DFT results

tetragonal HfCo2BGe (I4mm) by r²SCAN => DOS near EF (about ±0.4 eV) 0.445 states/eV per atom